Calculated properties

According to DFT-PBE, 2H-GaP has an elastic constant C33 of 174.4 GPa and an elastic constant C44 of 41.74 GPa.

At the DFT-PBE level, WSiAs (#129) shows an elastic constant C33 of 272.9 GPa, an elastic constant C44 of 91.49 GPa, a Poisson's ratio (Hill average) of 0.295, a longitudinal speed of sound in a polycrystal of 5.192 km/s, a transverse speed of sound in a polycrystal of 2.801 km/s and an elastic Debye temperature of 371.8 K.

According to DFT-PBEsol, W3CP2 (#155) (at the lattice parameters of Ta3CP2) has an elastic constant C33 of 415.9 GPa and an elastic constant C44 of 136.1 GPa.

At the DFT-PBE level, GaAlAsSb (#160) shows an elastic constant C33 of 112.3 GPa and an elastic constant C44 of 29.49 GPa.

At the BLYP level, CaZnO2 (#156) shows an elastic constant C33 of 118.1 GPa, an elastic constant C44 of 22.55 GPa, a Poisson's ratio (Hill average) of 0.367, a longitudinal speed of sound in a polycrystal of 5.663 km/s, a transverse speed of sound in a polycrystal of 2.598 km/s and an elastic Debye temperature of 349.6 K.

At the DFT (r2SCAN) level, Cu2GaAlO4 (#164) shows an elastic constant C33 of 556.9 GPa and an elastic constant C44 of 36.85 GPa.

According to DFT-PBEsol, Ga3P2As (I-4m2) has an elastic constant C33 of 125.6 GPa, an elastic constant C44 of 62.84 GPa, a Poisson's ratio (Hill average) of 0.242, a Vickers hardness (empirical estimate) of 7.494 GPa, a longitudinal speed of sound in a polycrystal of 5.646 km/s and a transverse speed of sound in a polycrystal of 3.292 km/s.

At the DFT-PBEsol level, Ag3SBr (R3) shows an elastic constant C33 of 69.08 GPa, an elastic constant C44 of 12.01 GPa, a Poisson's ratio (Hill average) of 0.392, a longitudinal speed of sound in a polycrystal of 3.333 km/s, a transverse speed of sound in a polycrystal of 1.402 km/s and an elastic Debye temperature of 170.8 K.

According to DFT (LDA), InTe (#160) has an elastic constant C33 of 35.95 GPa, an elastic constant C44 of 12.14 GPa and a Poisson's ratio (Hill average) of 0.273.

At the DFT-PBEsol level, BaBi2Pb (#123) shows an elastic constant C33 of 66.95 GPa, an elastic constant C44 of 27.10 GPa, a Poisson's ratio (Hill average) of 0.304, a longitudinal speed of sound in a polycrystal of 2.645 km/s, a transverse speed of sound in a polycrystal of 1.404 km/s and an elastic Debye temperature of 146.7 K.

At the DFT (r2SCAN) level, Rb2ThF6 (#189) shows an elastic constant C33 of 125.4 GPa, an elastic constant C44 of 15.98 GPa, a Poisson's ratio (Hill average) of 0.312, a longitudinal speed of sound in a polycrystal of 3.684 km/s, a transverse speed of sound in a polycrystal of 1.927 km/s and an elastic Debye temperature of 248.0 K.

At the optB88-vdW level, 1T-HfS2 (#164) shows an elastic constant C33 of 42.53 GPa, an elastic constant C44 of 10.83 GPa and a Poisson's ratio (Hill average) of 0.228.

According to DFT (r2SCAN), In2GaP2As (I-4m2) has an elastic constant C33 of 106.7 GPa, an elastic constant C44 of 45.91 GPa, a Poisson's ratio (Hill average) of 0.273, a Vickers hardness (empirical estimate) of 5.627 GPa, a longitudinal speed of sound in a polycrystal of 4.936 km/s and a transverse speed of sound in a polycrystal of 2.759 km/s.

At the DFT-PBE level, CuAgCl2 (#123) shows an elastic constant C33 of 53.67 GPa, an elastic constant C44 of 6.35 GPa, a Poisson's ratio (Hill average) of 0.446, a longitudinal speed of sound in a polycrystal of 3.286 km/s, a transverse speed of sound in a polycrystal of 1.029 km/s and an elastic Debye temperature of 128.5 K.

According to DFT-PBE, Zn3SeTe2 (#156) has an elastic constant C33 of 90.08 GPa, an elastic constant C44 of 20.74 GPa, a Poisson's ratio (Hill average) of 0.285, a longitudinal speed of sound in a polycrystal of 3.841 km/s, a transverse speed of sound in a polycrystal of 2.106 km/s and an elastic Debye temperature of 231.5 K.

At the DFT-PBEsol level, HfNbO4 (#115) shows an elastic constant C33 of 328.1 GPa, an elastic constant C44 of 26.49 GPa and a Poisson's ratio (Hill average) of 0.350.

At the PBE+D3(BJ) level, TiSSe (P3m1) (on the lattice of SnSSe) shows an elastic constant C33 of 7.69 GPa and an elastic constant C44 of 8.08 GPa.

According to DFT (LDA), beta-Cu2HgI4 (I-42m) has an elastic constant C33 of 36.25 GPa, an elastic constant C44 of 14.02 GPa, a Poisson's ratio (Hill average) of 0.369, a longitudinal speed of sound in a polycrystal of 2.693 km/s, a transverse speed of sound in a polycrystal of 1.227 km/s and an elastic Debye temperature of 133.7 K.

At the DFT-PBEsol level, wurtzite BeTe (#186) shows an elastic constant C33 of 138.4 GPa, an elastic constant C44 of 33.24 GPa, a Poisson's ratio (Hill average) of 0.225, a longitudinal speed of sound in a polycrystal of 4.712 km/s, a transverse speed of sound in a polycrystal of 2.807 km/s and an elastic Debye temperature of 329.8 K.

According to DFT-PBE, AlInN2 (#166) has an elastic constant C33 of 444.0 GPa, an elastic constant C44 of 111.0 GPa, a Poisson's ratio (Hill average) of 0.243, a longitudinal speed of sound in a polycrystal of 7.421 km/s, a transverse speed of sound in a polycrystal of 4.321 km/s and an elastic Debye temperature of 647.3 K.

According to DFT-PBE, MoTi2N3 (#164) has an elastic constant C33 of 441.3 GPa, an elastic constant C44 of 189.0 GPa, a Poisson's ratio (Hill average) of 0.288, a longitudinal speed of sound in a polycrystal of 8.600 km/s, a transverse speed of sound in a polycrystal of 4.690 km/s and an elastic Debye temperature of 728.8 K.

At the DFT-PBE level, SrPd2Ga2 (#139) shows an elastic constant C33 of 77.40 GPa, an elastic constant C44 of 26.21 GPa, a Poisson's ratio (Hill average) of 0.400, a longitudinal speed of sound in a polycrystal of 3.409 km/s, a transverse speed of sound in a polycrystal of 1.395 km/s and an elastic Debye temperature of 170.9 K.

At the DFT-PBEsol level, AlN shows an elastic constant C33 of 355.6 GPa and an elastic constant C44 of 111.7 GPa. As measured, it has a C33 of 395 GPa (hexagonal, single crystal, 298 K) and a C44 of 118 GPa (hexagonal, single crystal, 298 K).

At the PBE+D3(BJ) level, HfTiTe4 (#164) shows an elastic constant C33 of 59.57 GPa, an elastic constant C44 of 24.59 GPa and a Poisson's ratio (Hill average) of 0.208.